Computed values

Q: What does DFT-r2SCAN give for the fcc Ag(111) / bcc W(110) junction (listed from the bottom up, matched at 14:15 surface cells, strained by up to 1.6%, close-packed rows parallel) (remark: an idealized interface)?
A: The interlayer spacing (between the lower Ag and the upper W) is 2.44 Å and the shortest Ag-W distance (between the lower Ag and the upper W) is 2.83 Å.

Q: What does r²SCAN+rVV10 give for the CsCl-type IrAl(110) / one sheet of graphene / CsCl-type IrAl(110) junction (bottom to top, 4:10:4 surface-cell match, max strain 1.4%, close-packed rows of each layer rotated 6° then 6° from the layer below, zigzag rows for the sheet) (remark: an idealized interface)?
A: The interlayer spacing (between the lower IrAl and the graphene) is 3.57 Å, the shortest Al-C distance (between the lower IrAl and the graphene) is 3.49 Å and the shortest Ir-C distance (between the lower IrAl and the graphene) is 3.70 Å.

Q: What does DFT-r2SCAN give for the fcc Rh(111) / Mo-terminated A15 Mo3Si(001) junction (from bottom to top, interface supercell of 15:4 surface cells, strain no more than 1.4%, close-packed rows 14° off those of the crystal before) (remark: an idealized interface; the two crystals' first layers interlock)?
A: The interlayer spacing (between the lower Rh and the upper Mo3Si) is 0.08 Å.